First-principles data

beta-N₄Si₃, Mn_Si, spin-3/2 center with charge 0, near-Cs symmetry by HSE06 => summed spin population Σρ(Mn) 2.81 electrons, summed spin population Σρ(N) 0.10 electrons, summed spin population Σρ(Si) 0.08 electrons